AgHgAuS2 in C2/c, no. 15; r2SCAN+rVV10; Raman shift of the most intense peak 270 cm^-1; absolute Raman efficiency of the dominant line at wavenumbers greater than 50 cm⁻¹ 7225.2 10⁻⁹ per cm and steradian; combined scattering efficiency of all Raman peaks above 50 cm⁻¹ (longitudinal optical phonons omitted) 13488.3 10⁻⁹ per cm and steradian; integrated intensity of the dominant Raman line normalised to the sum over all lines above 50 cm⁻¹ (LO lines excluded) 54 %; ω_max(Γ) without LO-TO splitting 366 cm^-1
SnIBr in Pnma; r2SCAN+rVV10; Raman shift of the most intense peak 117 cm^-1; absolute Raman efficiency of the dominant line at wavenumbers greater than 50 cm⁻¹ 2188.2 10⁻⁹ per cm and steradian; combined scattering efficiency of all Raman peaks above 50 cm⁻¹ (longitudinal optical phonons omitted) 8950.9 10⁻⁹ per cm and steradian; integrated intensity of the dominant Raman line normalised to the sum over all lines above 50 cm⁻¹ (LO lines excluded) 24 %; ω_max(Γ) without LO-TO splitting 165 cm^-1
marcasite-type OsSb2; r2SCAN+rVV10; Raman shift of the most intense peak 183 cm^-1; absolute Raman efficiency of the dominant line at wavenumbers greater than 50 cm⁻¹ 3906.7 10⁻⁹ per cm and steradian; combined scattering efficiency of all Raman peaks above 50 cm⁻¹ (longitudinal optical phonons omitted) 6819.2 10⁻⁹ per cm and steradian; integrated intensity of the dominant Raman line normalised to the sum over all lines above 50 cm⁻¹ (LO lines excluded) 57 %; ω_max(Γ) without LO-TO splitting 235 cm^-1